Computed values

Within DFT-HSE06, F_i defect in amorphous In-Zn oxide, cation ratio In:Zn = 1:2 (site occupied as fluoride at defect charge -1, F shared by two In cations 2.19 and 2.34 Å away, electron chemical potential at the CBM, ½F2 reference state) (remark: a learned potential made the glass; not checked against measurements; one site in one model) is found to have a formation energy of the defect in the -1 charge state of -3.29 eV.
cyclo[C(CCH)CCHCHCH]* on Al/Co-terminated CoAl(110) was studied in rev-vdW-DF2 (remark: this method missed its lab check), where its ΔE_form (ref. CH4(g) and H2(g)) equals 7.72 eV.
Within RPBE//rev-vdW-DF2, cyclo[CCCHCHCH] adsorbed on Si-terminated NbSi2(10-12) (remark: the same calculation in rev-vdW-DF2 missed its lab check; the surface itself rearranges) is found to have a ΔE_form (ref. CH4(g) and H2(g)) of 6.65 eV.
Within HISS, O_i defect in amorphous Ga-Zn oxide, cation ratio Ga:Zn = 1:5 (at a site where it rests at charge 0 as a peroxide ion, with O bonded to Zn at 2.03 Å, Zn at 2.04 Å, Zn at 2.06 Å, and O bonded to Zn at 1.93 Å, Zn at 2.10 Å, Fermi level at the conduction band minimum, against ½O2) (remark: a learned potential made the glass; not checked against measurements, and a related check on crystals missed; a single hole may be bound too weakly; one site in one model) is found to have a formation energy of the defect in the -1 charge state of -0.45 eV.
Within DD-PBE0, one added water molecule (whole or as two hydroxyls) in amorphous InGaZnO4 (cooled at 270 K/ps) (at a site beside a void where it rests at charge 0 as two hydroxyls, with O bonded to Zn at 2.00 Å, Zn at 2.06 Å, Ga at 2.11 Å, and O bonded to Zn at 2.06 Å, In at 2.11 Å, Fermi level at the conduction band minimum, against water vapour) (remark: a learned potential made the glass; not checked against measurements, and a related check on crystals missed; without dispersion; one site in one model) is found to have a formation energy of the defect in the 0 charge state of -1.15 eV.
Within optB88-vdW//rev-vdW-DF2, CHNH2 on Cu(111) (remark: the same calculation in rev-vdW-DF2 missed its lab check) is found to have a ΔEf (vs. CH4(g), NH3(g), H2(g)) of 2.02 eV.
Within RPBE//rev-vdW-DF2, P2 adsorbed on Mo(110) (remark: the same calculation in rev-vdW-DF2 missed its lab check; some starts fell apart, so it may be short-lived) is found to have a ΔE_form (ref. PH3(g) and H2(g)) of -2.73 eV.
Within optB88-vdW//rev-vdW-DF2, SiCl2I on Si-terminated C54-TiSi2(111) (remark: the same calculation in rev-vdW-DF2 missed its lab check) is found to have an E_f (vs. HCl(g), SiH4(g), HI(g), H2(g)) of -3.40 eV.
Rh(cyclo[CH2CHCHCHCHCH])(EtCp) adsorbed on Rh(211) was studied in r2SCAN+rVV10//rev-vdW-DF2 (remark: the same calculation in rev-vdW-DF2 missed its lab check; a bond is so stretched that an adsorbate may be little more than its pieces; some starts fell apart, so it may be short-lived; the slab's lower magnetic state isn't used), where its reaction energy of formation from solid rhodium, gaseous CH4 and gaseous H2 equals 9.98 eV.
Rh(CH2CHCH2)(CO) adsorbed at the Si-terminated (011) face of MnP-structured RhSi, with axes b < a < c was studied in RPBE//rev-vdW-DF2 (remark: the same calculation in rev-vdW-DF2 missed its lab check), where its E_form using solid Rh and CH4, H2O and H2 gases as references equals 4.37 eV.
Within HISS, oxygen vacancy near the a-HfO2/a-InGa3Zn2O8 interface (interface 1, depth 1.4 Å into a-InGa3Zn2O8, CN(Ga) = 2, CN(Hf) = 1, Fermi energy at the a-InGa3Zn2O8 VBM, molecular O2 as reference) (remark: one site in one model; includes a wider rearrangement of the stack; not converged with the cell's size; a lower structure may be missing; not checked against measurements) is found to have a formation energy, charge state +2 of -4.78 eV.
Within RPBE//rev-vdW-DF2, Hf(HBr)(NH2)Br on the Hf/N-terminated (100) surface of HfN (remark: the same calculation in rev-vdW-DF2 missed its lab check; the program warned about an electronic state) is found to have an E_form using solid Hf and HBr, NH3 and H2 gases as references of -2.50 eV.